Simulation summary

| formula | method | remark | refractive index at 1550 nm |
|---|---|---|---|
| melt-quenched amorphous Se₀.₃₃Ge₀.₂₈Ga₀.₂₅Te₀.₁₄ | r2SCAN with HSE06's shift | a learned potential made the glass | 3.648 |
| melt-quenched amorphous Se₀.₅₆Sb₀.₂₅Ge₀.₁₉ | r2SCAN with HSE06's shift | a learned potential made the glass | 3.247 |
| melt-quenched amorphous Se₀.₆₂Ge₀.₂₄Te₀.₁₄ | r2SCAN with HSE06's shift | a learned potential made the glass | 2.639 |
| melt-quenched amorphous Se₀.₆₂As₀.₃₈ | r2SCAN with HSE06's shift | a learned potential made the glass | 2.862 |
| melt-quenched amorphous Se₀.₃₂Sb₀.₂₉As₀.₂₁Te₀.₁₈ | r2SCAN with HSE06's shift | a learned potential made the glass | 3.950 |
| melt-quenched amorphous Se₀.₈Ag₀.₁₄Ga₀.₀₆ | r2SCAN with HSE06's shift | a learned potential made the glass | 3.438 |
| melt-quenched amorphous Ge₀.₄₁S₀.₃₂Sb₀.₂₇ | r2SCAN with HSE06's shift | a learned potential made the glass | 4.562 |
| melt-quenched amorphous As₀.₄₅Se₀.₄Ge₀.₁₅ | r2SCAN with HSE06's shift | a learned potential made the glass | 3.067 |
| melt-quenched amorphous Ge₀.₃₉Te₀.₃₉Se₀.₂₂ | r2SCAN with HSE06's shift | a learned potential made the glass | 3.874 |
| melt-quenched amorphous Ge₀.₄₄Se₀.₃₅As₀.₂₁ | r2SCAN with HSE06's shift | a learned potential made the glass | 3.935 |
| melt-quenched amorphous Te₀.₆₃Si₀.₃₂Se₀.₀₅ | r2SCAN with HSE06's shift | a learned potential made the glass | 2.962 |
| melt-quenched amorphous Se₀.₅₄Sb₀.₄₆ | r2SCAN with HSE06's shift | a learned potential made the glass | 3.748 |
| melt-quenched amorphous Te₀.₅₃Sb₀.₃₃In₀.₁₄ | r2SCAN with HSE06's shift | a learned potential made the glass | 4.916 |
| melt-quenched amorphous Te₀.₃₁Si₀.₂₇Se₀.₂₃As₀.₁₉ | r2SCAN with HSE06's shift | a learned potential made the glass | 2.864 |
| melt-quenched amorphous Se₀.₉₅In₀.₀₅ | r2SCAN with HSE06's shift | a learned potential made the glass | 2.709 |
| melt-quenched amorphous S₀.₃₅Si₀.₃₃Ge₀.₃₂ | r2SCAN with HSE06's shift | a learned potential made the glass | 3.203 |